First-principles data

DFT (PBEsol) gives the step edge parallel to [-12-10] between (10-10) terraces of Co [P6$_{3}$/mmc] (unreconstructed, terrace ending in a close pair of planes, one layer high, from the vicinal (20-21) surface with terraces 7.9 Å wide, lowest-energy edge termination in PBEsol, whose least coordinated atom is Co with 8 neighbours, for the Co atom with 9 neighbours within 2.92 Å) a z − z$_{bulk}$ (z along the outward normal of the vicinal surface) of 0.01 angstrom, a mean bond strain with respect to the bulk crystal of -0.3 %, a centre of the occupied d band (ε$_{d}$ − E$_{F}$) of -2.06 eV and an atomic moment μ$_{at}$ of 1.74 μB.